DFT results

MS0 predicts that Bi1 S1 Sn1 [C2/m, no. 12] has a density of states within about 0.2 eV of the Fermi level of 0.229 states/eV per atom.